First-principles data

Task: estimate the PBEsol, Reuss's bound at 300 K result for MgPtO3 [R-3].
Answer: Reuss bulk modulus at 300 K by PBEsol 159 GPa

Q: What does PBEsol, Reuss's bound at 300 K give for rhombohedral lithium nitrate [R-3c, rhombohedral]?
A: The Reuss bulk modulus at 300 K by PBEsol is 31.4 GPa.
In experiments on it, the bulk modulus is 40 GPa.

Q: What does PBEsol, Reuss's bound at 300 K give for monoclinic RhIrO4 [P21/c, monoclinic]?
A: The Reuss bulk modulus at 300 K by PBEsol is 264.2 GPa.

Q: What does PBEsol, Reuss's bound at 300 K give for triclinic Sc2Hf5O13 [P1, triclinic]?
A: The Reuss bulk modulus at 300 K by PBEsol is 200 GPa.

Task: estimate the PBEsol, Reuss's bound at 300 K result for orthorhombic Ti2Ni5Pt [Cmcm, orthorhombic].
Answer: Reuss bulk modulus at 300 K by PBEsol 215 GPa

Task: estimate the PBEsol, Reuss's bound at 300 K result for rhombohedral Cs4SrCl6 [R-3c, rhombohedral].
Answer: Reuss bulk modulus at 300 K by PBEsol 11 GPa

Q: What does PBEsol, Reuss's bound at 300 K give for cubic Sc4Pt7Ga6 [Im-3m, cubic]?
A: The Reuss bulk modulus at 300 K by PBEsol is 155 GPa.